Calculated properties

| formula | space group | case | functional | remark | result |
|---|---|---|---|---|---|
| C8H6N2O2Se4 | P-1 | - | r2SCAN+D3(BJ) | - | orientationally averaged effective hole mass (harmonic average) 0.510 m0 |
| alpha-cristobalite GeO2 | #92 | uniaxially strained by -0.8% along [110] | r2SCAN | - | orientationally averaged effective hole mass (harmonic average) 2.660 m0; ΔE vs. the undeformed cell 0.096 meV per atom; uniaxial stress σ (positive in tension) -0.262 GPa |
| beta-PbO | #57 | uniaxially strained by -0.8% along [001] | GLLB-SC | - | orientationally averaged effective hole mass (harmonic average) 4.027 m0 |
| VNbIn2O8 | #3 | constrained to the In2TaNbO8 lattice | LDA | doubtful | orientationally averaged effective hole mass (harmonic average) 1.336 m0 |
| GaYN2 | #166 | - | WC | - | orientationally averaged effective hole mass (harmonic average) 0.672 m0 |
| AgKC2N2 | #166 | under uniaxial strain of -3% in the [1-100] direction, other dimensions fixed | AM05 | doubtful | orientationally averaged effective hole mass (harmonic average) 2.683 m0 |
| X2-Y2SiO5 | - | (010) in-plane biaxial strain of +1.5%, no out-of-plane cell relaxation | r2SCAN | doubtful | orientationally averaged effective hole mass (harmonic average) 1.977 m0 |
| Na3PS4 | #31 | constrained to the Na3PSe4 lattice | r2SCAN | doubtful | orientationally averaged effective hole mass (harmonic average) 2.958 m0 |
| GeCl3F3Si | #12 | - | r2SCAN+rVV10+SOC | doubtful | orientationally averaged effective hole mass (harmonic average) 1.655 m0 |
| C4H4N8O2 | #14 | uniaxially strained by -2.4% along [001] | rVV10 | - | orientationally averaged effective hole mass (harmonic average) 2.727 m0 |
| C8H18As2O4 | #12 | - | HSE06+D3 | doubtful | orientationally averaged effective hole mass (harmonic average) 5.253 m0 |
| AsOF | Cc | +1% biaxial strain in the (100) plane | TASK | - | orientationally averaged effective hole mass (harmonic average) 1.800 m0 |
| TiAg2MgSe4 | #82 | - | BEEF-vdW | - | orientationally averaged effective hole mass (harmonic average) 1.080 m0; Hill-averaged shear modulus GH 10.30 GPa; VRH Young's modulus 28.57 GPa; single-crystal elastic constant C11 53.08 GPa; single-crystal elastic constant C12 36.53 GPa |
| SbSeI | #186 | - | MS1 | - | orientationally averaged effective hole mass (harmonic average) 1.039 m0 |
| Pb3CdSeTe3 | Cm | +3% biaxial strain in the (001) plane | PBEsol | doubtful | orientationally averaged effective hole mass (harmonic average) 0.220 m0 |
| ordered Hf0.5Zr0.5O2 | #65 | - | PBEsol | - | orientationally averaged effective hole mass (harmonic average) 1.943 m0 |
| HfPtS4 | P1 | at 3 GPa | r2SCAN+rVV10 | - | orientationally averaged effective hole mass (harmonic average) 0.901 m0 |
| InScS3 | #10 | - | mBJ | doubtful | orientationally averaged effective hole mass (harmonic average) 1.721 m0 |
| Ag3NbO4 | I-42m | - | PBEsol | doubtful: the gap is so narrow that the bands may be inverted | orientationally averaged effective hole mass (harmonic average) 1.631 m0 |
| Ge2H4O2SSe | Pc | - | optB88-vdW | - | orientationally averaged effective hole mass (harmonic average) 1.140 m0 |
| ordered Cs0.5Rb0.5Ag3Te2 | #12 | uniaxially strained by -1.6% along [001] | r2SCAN | doubtful: the result may have an error that comes from the set-up or the analysis | orientationally averaged effective hole mass (harmonic average) 0.536 m0 |
| MgIn2HfO6 | R-3 | -1.5% uniaxial strain along [1-100] | r2SCAN | doubtful | orientationally averaged effective hole mass (harmonic average) 1.634 m0 |
| beta-V2Zn2O7 | - | +5.4% [010]/[100] shear strain | PBEsol | doubtful: it relaxed to a cell whose proportions differ from the given one's by over 8% | orientationally averaged effective hole mass (harmonic average) 2.435 m0; ΔE vs. the undeformed cell 2.442 meV per atom; shearing stress 1.225 GPa |
| C16H12O2Se9 | #2 | constrained to the C16H12O2S9 lattice | r2SCAN+D3(BJ) | - | orientationally averaged effective hole mass (harmonic average) 1.737 m0 |